First-principles data

Q: What does r2SCAN give for a neutral Ti-on-Pd antisite (5-fold site) in Sr2TiPd3As4 (space group P-4m2) (40-atom cell, from the pure elements)?
A: The formation energy is 0.74 eV.